LAK ΔSCF on r2SCAN geometries gives the metal atom (of those within 4 Å) whose 1s level changes most at an O vacancy (charge +2) in amorphous InGaZnO4 with a low mass density of 5.53 g cm⁻³ (remark: not checked against measurements; a learned potential made the glass; some sites include a lasting rearrangement of the glass) a Zn 2p ΔBE spread (1σ over the 9 selected sites that are Zn) of 0.41 eV.

optB88-vdW//rev-vdW-DF2 gives N2H4 adsorbed on the Ir(211) surface with 1.6 preadsorbed acetylacetonate ligands per nm² (1.82 nm² cell, acac: acetylacetonate) (remark: the same calculation in rev-vdW-DF2 missed its lab check on clean surfaces; the layer rearranges into a higher form than its reference, and a lower one may exist; the layer has a lower arrangement that the search missed; the search may have missed a lower arrangement of the layer) an Ead (negative = bound) of -2.13 eV.

DD-PBE0 on HSE06 geometries gives the Ga-Mg pair (Ga(Al)–Mg(Al)) in w-aluminium nitride (charge 0, spin 1/2, about Cs symmetry, nucleus: Al with 4 N at 1.88 to 1.89 Å, 2.89 Å from the atom with the most spin) a quadrupole coupling constant CQ(²⁷Al) of 1.29 MHz and a Voronoi atomic spin population ρ of -0.005 electrons.

r2SCAN+rVV10 predicts that polar orthorhombic (Pca21) HfO2 with Y on 6.25% of the cation sites and compensating vacancies on 1.56% of the O sites ((001) film at +2% biaxial strain, one quasi-random Hf30Y2O63 cell) has an average anion off-centering along the polar direction, relative to the fluorite sites of 0.251 Å.

binary-encounter-Bethe (BEB) theory on G0W0 levels//ωB97X-D3(BJ) predicts that gaseous SnF4(thf) (name: tetrafluoro(tetrahydrofuran)tin) (remark: not checked against measurements) has a Maxwellian-averaged ionization rate coefficient at an electron temperature of 2 eV of 1e-16 m³/s, a Maxwellian-averaged ionization rate coefficient at an electron temperature of 3 eV of 1.4e-15 m³/s, a Maxwellian-averaged ionization rate coefficient at an electron temperature of 5 eV of 1.4e-14 m³/s and a Maxwellian-averaged ionization rate coefficient at an electron temperature of 10 eV of 9.6e-14 m³/s.

LC-ωPBE-D3(BJ)/SMD//B3LYP-D4 gives the aqueous cleavage of the Hf-O bond of Hf(OH)3-OTi(OH)3 (a cluster model of doped or mixed HfO2) by acid hydrolysis with H3O⁺ (1 M etchant, +3 explicit H2O, hydrolytic cleavage) (remark: this method missed its lab check; the metal has fewer neighbors than in many solids, so may react far more easily than its film; the metal may hold too few waters; ωB97M-V's barriers on metals are below measured ones; forms with a further bridge, which can be much lower, were left out) an overall free-energy barrier ΔG‡ (25 °C, largest climb from the reactants or any earlier minimum) of 68.8 kJ/mol and a per-bond log10 TST rate (rate in s⁻¹) for 1 M etchant at T = 25 °C of 0.7.

HISS gives near-interface N_O plus H in an a-HfO2/a-In2O3 stack (5.5 Å into the a-In2O3 from interface 1) (remark: one site in one model; a metastable level in HSE06; the passivant doesn't stay bonded at the defect; its depth differs with its charge; the same calculation in HSE06 missed its lab check) an ε(+1/0) − E_VBM, a-In2O3 of 1.86 eV.

r2SCAN+rVV10 gives a single ZrSe2 sheet on a polar monolayer Ga2Se3 substrate of the α-In2Se3 structure type (1×1 on 1×1 supercell, polar layer strained to match, on reversing its polarization from pointing away from ZrSe2 to pointing toward it) (remark: not checked against measurements; rough, as the gap is nearly or fully closed) a Δ[φ(vacuum above) − φ(vacuum below)] of 2.454 V.

r2SCAN+rVV10 gives one Xe atom in non-crystalline GeSe2 (transition state at a single cell's bottleneck: centre to nearest atom of the empty glass 2.04 Å, shortest guest–glass separation Xe···Se 3.29 Å) (remark: a learned potential made the glass; the top is approximate, as no saddle converged) a highest harmonic vibrational wavenumber of the guest in the rigid glass of 110 cm-1 and a 2nd highest harmonic frequency from the guest-only partial Hessian of 70 cm-1.

r2SCAN on r2SCAN+rVV10 geometries gives an N atom (bonded to 2 C and Si, and to Si of the surface; N-C 1.49 to 1.51 Å, N-Si 2.13 Å, N-surface Si 1.81 Å) of intact adsorbed SiH2(NEt2)2 on bare β-Si3N4(0001) (coverage 0.67 per nm²) (remark: the surface is metastable, as it has a lower form; partly dissociated, with a bond stretched by over 18%; at best metastable, as a reacted form is lower) an atoms-in-molecules (AIM) charge on N in the ground state of -1.58 e, a Bader charge on N in the core-hole state, including the charge of the hole of -1.36 e and an adsorbate Bader electron gain in the core-hole state (overstates charge transfer) of 0.20.

DD-PBE0 on HSE06 geometries gives Mg on Hf's site next to Sr on Hf's site in HfZrO4 [Pc] (polar orthorhombic phase, Hf and Zr in alternate (001) planes, charge -1, spin 1/2, about C1 symmetry, nucleus: Zr with 7 O at 2.04 to 2.50 Å, 3.46 Å from the atom with the most spin) (remark: this charge is never the stable one; the isotropic part lacks core polarization) an axial hyperfine parameter b of ⁹¹Zr (defined by A∥ = a + 2b) of -0.55 MHz.

DFT (r2SCAN) gives ordinary-density a-SiO2 from a bond-switching model, with one extra Co atom (0 charge state, average over supercells) (remark: the glass is a bond-switching model) a Bader charge of Co in the initial state of the migration of 0.43 e, an initial-state total magnetic moment for migration of 1 μ_B, a dNN(Co) in the initial state of migration of 1.75 Å and a host strain energy at the start of the migration path of 4.97 eV.